Computed values

PET-OMat-S (machine-learned potential) gives monoclinic Ga5AlSb6 [Cm] a heat of formation of -0.1 eV atom⁻¹. SevenNet-0 (machine-learned potential) predicts that LaYTi2O6 [Fm-3m] has a heat of formation of -3.1 eV atom⁻¹. vdW-DF gives rhombohedral TiNbCN [R3m] a heat of formation of -1.2 eV atom⁻¹. DFT (PBEsol) predicts that rhombohedral ordered PbTe0.5S0.5 [R-3m] has a heat of formation of -0.4 eV atom⁻¹.